gaseous CoF, name: cobalt monofluoride / B2GP-PLYP-D3(BJ)//ωB97X-D3(BJ) (remark: a ground state's spin is unsure) / electronic energy of the quintet relative to the triplet: -0.10 eV